DFT results

## orthorhombic caesium metaphosphate (CsPO₃) in Pnma, No. 62, (001) face
r²SCAN results
H₂O adsorption energy at a metal or metalloid cation site: -0.67 eV
NH₃ adsorption energy at a metal or metalloid cation site: -0.48 eV
H₂O adsorption energy minus NH₃ adsorption energy on a metal/metalloid cation: -0.20 eV

## CaVO2 in R-3m, (10-14) surface
r²SCAN+U results
remark: with the H2O split
H₂O adsorption energy at a metal or metalloid cation site: -1.04 eV
CO adsorption energy minus H₂O adsorption energy on a metal/metalloid cation: -0.13 eV

## pyroxene CaNiGe₂O₆(010) surface
r²SCAN+U results
H₂O adsorption energy at a metal or metalloid cation site: -1.09 eV
CO adsorption energy at a metal or metalloid cation site: -0.52 eV
CO adsorption energy minus H₂O adsorption energy on a metal/metalloid cation: 0.56 eV

## tetragonal germanium oxide(100) surface
r²SCAN+U results
H₂O adsorption energy at a metal or metalloid cation site: -1.23 eV
CO adsorption energy at a metal or metalloid cation site: -0.35 eV
CO adsorption energy minus H₂O adsorption energy on a metal/metalloid cation: 0.88 eV